Calculated properties

crystal; symmetry; functional; result
Al3Co3Si; R-3m; r2SCAN; bulk modulus 172 GPa
ZrLiSb; P4/nmm; r2SCAN; "density 5.02 g/cm³; energy above competing phases 214 meV/atom; cohesive energy 3.84 eV/atom; states at Fermi level 0.66 per eV per atom"